First-principles data

Holes in Cu2ZnGeSe4 [I-4] was studied in HSE06 + spin-orbit coupling, where its Seebeck coefficient (1e+18 cm⁻³ doping, 600 K) equals 603 μV/K, its Seebeck coefficient (1e+19 cm⁻³ doping, 600 K) equals 407 μV/K, its Seebeck coefficient (1e+20 cm⁻³ doping, 600 K) equals 227 μV/K and its Seebeck coefficient (1e+21 cm⁻³ doping, 600 K) equals 100 μV/K.
Electrons in CaMg3Si4O12 [C2] was studied in HSE06 + spin-orbit coupling, where its Seebeck coefficient (1e+18 cm⁻³ doping, 600 K) equals -484 μV/K, its Seebeck coefficient (1e+19 cm⁻³ doping, 600 K) equals -289 μV/K and its Seebeck coefficient (1e+20 cm⁻³ doping, 600 K) equals -117 μV/K.